Simulation summary

Formula  Space group  Functional  Result
HfZnGa  P6̄m2, no. 187  r²SCAN  density of states at the Fermi level with spin-orbit coupling 0.34 per eV per atom
La₄GeSi  Pmmn, no. 59  r²SCAN  mean Bader charge on lanthanum atoms 0.92 e; mean Bader charge on germanium atoms -1.83 e; mean Bader charge on silicon atoms -1.86 e
Rb2VSeS2  C2/m  r²SCAN+rVV10  S 3p orbital occupancy per atom 4.8; centre of gravity of the occupied S 3p states with respect to the top of the valence band -2.95 eV
TlPuCl₆  R3̄, no. 148  r²SCAN+rVV10 shifted to the HSE06 gap  refractive index extrapolated to infinite wavelength 2.45; electronic contribution to the dielectric constant 6.02; n at 589 nm 2.08; Δn(λ → ∞) 0.021; Δn(589 nm) 0.066; direct absorption onset at α = 1 μm⁻¹ 0.61 eV